DFT results

r²SCAN gives TiAs in Fm-3m a net moment of 0.0 μB/atom.
GGA-PBEsol predicts that Cu13Ge2 in #2 has a net moment of 0.0 μB/atom.
r²SCAN predicts that Co8Pr3LaSb8 in #123 (remark: 4f moments left out; the magnetic order is undecided) has a net moment of 0.0 μB/atom.
r²SCAN gives AlNi4Sc in #65 a net moment of 0.0 μB/atom.